{"formula": "C6H14P4O4Te2", "sg": "P-1", "case": "+1.2% biaxial strain in the (001) plane", "xc": "DD-r2SCANH", "calculated bandgap energy [eV]": 1.7}
{"formula": "Ca2TeSe", "sg": "P4/mmm", "xc": "GW (G0W0@HSE06)", "calculated bandgap energy [eV]": 1.5}